First-principles data

Crystal	Functional	Remark	E_ads (vs. isolated atom, negative = bound) [eV]
a single Cu adatom on Ru(0001) with a quarter monolayer of S	r2SCAN+rVV10	this method missed its lab check on metal adatoms; the added element's arrangement is assumed	-3.402
a single Cl adatom on Cu(111)	PBEsol	not checked against measurements	-3.520
a single Cu adatom on W(110)	r2SCAN+rVV10	this method missed its lab check on metal adatoms	-3.934